* beta-Ga2O3 in C2/m, Br on O's site, threefold (two octahedral Ga neighbors) O site, charge +1: hybrid DFT (HSE06) minimum bromine–gallium separation r_min 2.39 angstrom, spring constant for stretching between bromine and the closest gallium atom 5.6 eV/Å², d(Br–Ga) for the 2nd–3rd nearest Ga atoms 2.44 angstrom, k_stretch(Br–Ga) for the 2nd–3rd closest Ga atoms to Br 4.7 eV/Å²